* splitting of CCCHCHCHCC* into co-products CHCHCC* and CHCC* on the (110) face of molybdenum: RPBE//rev-vdW-DF2 (remark: not checked against measurements) reaction energy for separately adsorbed reactants and products -0.07 eV
* dissociation of adsorbed SiH<sub>2</sub>OC(CH<sub>3</sub>)(CHC(CH<sub>3</sub>)(O)) into adsorbed SiHOC(CH<sub>3</sub>)(CHC(CH<sub>3</sub>)(O)) and an adsorbed H atom on the (111) surface of Cu: RPBE//rev-vdW-DF2 (remark: not checked against measurements) reaction energy for separately adsorbed reactants and products -0.02 eV
* reaction SiH2I2* → SiHI2* + H* on Si-terminated CoSi2(111) precovered with 4.0 (Cp) per nm², surface cell area 1.49 nm²: optB88-vdW//rev-vdW-DF2 (remark: not checked against measurements; the layer rearranges into a higher form than its reference, and a lower one may exist) reaction energy for separately adsorbed reactants and products 0.46 eV
* TiN (100), bare, reaction SiMe3(OMe) → SiMe3* + OMe* (SiMe3(OMe) = methoxytrimethylsilane), 1.16 nm² supercell: rev-vdW-DF2//r2SCAN+rVV10 (remark: not checked against measurements; the path is probably at a poor site) reaction energy to the adsorbed products, relative to the separated reactants -0.50 eV
* reaction Ti(C6H6)2* → Ti(C6H6)* + C6H6* on Si-terminated C54-TiSi2(111) precovered with 17.6 Si per nm², surface cell area 1.82 nm²: rev-vdW-DF2 (remark: this method puts whole depositions too far uphill; the surface itself rearranges; the layer rearranges into a lower form than its reference; an adsorbed state may be short-lived; the layer is metastable) reaction energy for separately adsorbed reactants and products -1.11 eV
* SiH<sub>2</sub>CH<sub>3</sub>* → CH<sub>3</sub>* + SiH<sub>2</sub>* reaction on silicon-terminated MnP-type RhSi(011) (axes b < a < c): optB88-vdW//rev-vdW-DF2 (remark: not checked against measurements) reaction energy for separately adsorbed reactants and products -0.14 eV
* PF* dissociation to F* and P* on the Rh(111) surface: rev-vdW-DF2 (remark: not checked against measurements) reaction energy for separately adsorbed reactants and products 0.52 eV
* clean Ru(0001), reaction Ru(chd)(CO)3 → C9H7O3Ru* + H* (by C-H scission; Ru(chd)(CO)3 = tricarbonyl(1,3-cyclohexadiene)ruthenium) at a full inhibitor layer of 3-hexyne (bound by hexyne → C6H9* + ½ H2; 3.2 per nm²), 1.57 nm² supercell: optB88-vdW//r2SCAN+rVV10 (remark: not checked against measurements; a product has no bond to the surface, and might desorb; the inhibitors move aside, over an unknown barrier) reaction energy to the adsorbed products, relative to the separated reactants 0.60 eV
* amorphous SiC:H dielectric whose H atomic fraction is 42% (represented by Si<sub>40</sub>C<sub>44</sub>H<sub>60</sub>), reaction Si-CH3 + HF → Si-F + CH4 of one molecule with one Si-CH3 bond, averaged over 3 representative bonds: rev-vdW-DF2 on r2SCAN+rVV10 geometries (remark: the same calculation in r2SCAN+rVV10 missed its lab check on reaction energies; the glass is a bond-switching model) final-state energy relative to the free reactant molecule and pristine glass (by-product in the gas phase, negative if exoergic) -1.57 eV
* otherwise clean Si(001)-2×1 under −1.5% in-plane strain, reaction SiH2Cl* → SiH2* + Cl* (decomposition of an adsorbed fragment; the group's Cl moves to a surface Si atom that is three or more bonds from its site, and its Si atom bonds to a surface Si atom that is two bonds from its site) at the two atoms of one dimer (Si-SiH2Cl and Si-Cl), 2.29 nm² surface cell: HSE06-D3(BJ)//r2SCAN+rVV10 (remark: not checked against measurements; a state with two lone dangling bonds may have a lower, spin-polarized form) energy of the products relative to the reactants -0.54 eV
* a-HfO<sub>2</sub> slab with 6.7 surface OH per nm², reaction O-H* + Hf(NMe2)4 → O-Hf(NMe2)3* + HNMe2 (Hf(NMe2)4 = tetrakis(dimethylamido)hafnium) at a full inhibitor layer of methanethiol (bound by MeSH + OH* → CH3S* + H2O; 3.3 per nm²), 1.19 nm² supercell: ωB97M-V//r2SCAN+rVV10 (remark: not checked against measurements; one patch of a glass that a learned potential made) reaction energy to the adsorbed products, relative to the separated reactants -2.00 eV, net reaction energy with reactants and products at infinite separation -1.29 eV
* Si<sub>3</sub>H<sub>8</sub>* + Cl* → SiH<sub>3</sub>SiH<sub>2</sub>SiH<sub>2</sub>* + HCl* on Si-terminated NbSi<sub>2</sub>(10-12): rev-vdW-DF2 (remark: not checked against measurements) reaction energy for separately adsorbed reactants and products 0.89 eV
* amorphous TiO2 with 4.1 OH per nm², reaction [C6H5N]H* + Ru(EtCp)2 → [C6H5N]Ru(EtCp)* + EtCpH (Ru(EtCp)2 = bis(ethylcyclopentadienyl)ruthenium) at a full inhibitor layer of aniline (bound by aniline + OH* → C6H6N* + H2O; 2.7 per nm²), 1.46 nm² cell: rev-vdW-DF2//r2SCAN+rVV10 (remark: not checked against measurements; one patch of a glass that a learned potential made) reaction energy to the adsorbed products, relative to the separated reactants 0.55 eV
* elementary step CH<sub>2</sub>CCHCCH* → CHCCHCCH* + H* at the Al/Ir-terminated (110) surface of IrAl: rev-vdW-DF2 (remark: not checked against measurements) reaction energy for separately adsorbed reactants and products -0.09 eV
* Al(C<sub>2</sub>H<sub>5</sub>)Cl<sub>2</sub>(a) → Al(C<sub>2</sub>H<sub>5</sub>)Cl(a) + Cl(a) on the Al-terminated (110) face of Al<sub>3</sub>Ta: optB88-vdW//rev-vdW-DF2 (remark: this method puts whole depositions too far uphill) reaction energy for separately adsorbed reactants and products 0.49 eV
* elementary step CH<sub>2</sub>CC* → CHCC* + H* at the Al/Sc-terminated (111) surface of Al<sub>3</sub>Sc: RPBE//rev-vdW-DF2 (remark: not checked against measurements) reaction energy for separately adsorbed reactants and products -0.22 eV
* the reaction Ta(N(CH3)2)5(NH2)* → Ta(N(CH3)2)4(NH2)* + N(CH3)2* on N-terminated ε-TaN(10-11): r2SCAN+rVV10//rev-vdW-DF2 (remark: this method puts whole depositions too far uphill) reaction energy for separately adsorbed reactants and products -2.56 eV
* amorphous MoO3 with 4.1 OH per nm² (a model of molybdenum's native oxide), reaction O-H* + MoO2Cl2 → O-MoO2Cl* + HCl at a full inhibitor layer of aniline (bound by aniline + OH* → C6H6N* + H2O; 2.7 per nm²), 1.46 nm² cell: r2SCAN+rVV10 (remark: not checked against measurements; one patch of a glass that a learned potential made) reaction energy to the adsorbed products, relative to the separated reactants -0.55 eV, net reaction energy with reactants and products at infinite separation -0.08 eV
* the reaction Al(CH3CH(CH2)CH3)(N(CH3)2)* → Al(CH3CH(CH2)CH3)* + N(CH3)2* on Al-terminated Al3Ti(110): optB88-vdW//rev-vdW-DF2 (remark: this method puts whole depositions too far uphill) reaction energy for separately adsorbed reactants and products 0.28 eV
* hydrogenated amorphous silicon (a-Si:H) containing 10% hydrogen (H<sub>12</sub>Si<sub>108</sub> supercell), reaction Si-Si + H2 → Si-H + H-Si of one molecule with one Si-Si bond, one typical site, d(Si–Si) = 2.33 Å, attacked Si bound to 4 Si, leaving Si to 4 Si, ∠(attacked–leaving–neighbor) = 89°, 111°, 134°: PBE0-D3(BJ) on r2SCAN+rVV10 geometries (remark: the same calculation in r2SCAN+rVV10 missed its lab check on reaction energies; a learned potential made the glass; some cells of the glass have a lower form) energy of reaction from the separated gas molecule and glass, negative when energetically favored 0.77 eV
* surface reaction BHBr<sub>2</sub>_ads → BBr<sub>2</sub>_ads + H_ads on single-crystal W(110): optB88-vdW//rev-vdW-DF2 (remark: not checked against measurements) reaction energy for separately adsorbed reactants and products 0.18 eV
* amorphous Si<sub>3</sub>N<sub>4</sub> with 4.3×10¹⁴ cm⁻² NH<sub>2</sub> and 4.3×10¹⁴ cm⁻² NH, reaction [C5H7O2]* + HfI4 → I* + [C5H7O2]HfI3 at a full inhibitor layer of acetylacetone (enol) (bound by Hacac + NH2* → C5H7O2* + NH3; 3.4 per nm²), 1.16 nm² supercell: r2SCAN+rVV10 (remark: not checked against measurements; its edge-sharing tetrahedra may be unusually reactive; one patch of a glass that a learned potential made; the slab has a lower form) reaction energy to the adsorbed products, relative to the separated reactants -0.69 eV, net reaction energy with reactants and products at infinite separation -0.48 eV
* amorphous Sc2O3, reaction Sc-O + H2O → Sc-OH + H-O of one molecule with one Sc-O bond, at one 2.02 Å bond picked for a low transition state, with the attacked Sc bonded to 6 O, and the leaving O to 3 Sc at angles of 98° and 123° to the bond: rev-vdW-DF2 on r2SCAN+rVV10 geometries (remark: the same calculation in r2SCAN+rVV10 missed its lab check on reaction energies; a learned potential made the glass; other bonds change too; the search is unsure in glasses with a metal; the attacked bond doesn't fully break) energy of reaction from the separated gas molecule and glass, negative when energetically favored -0.47 eV
* the reaction AlH* → Al* + H* on Al-terminated γ-TiAl(110): r2SCAN+rVV10//rev-vdW-DF2 (remark: this method puts whole depositions too far uphill; the slab's lower magnetic state isn't used) reaction energy for separately adsorbed reactants and products 0.21 eV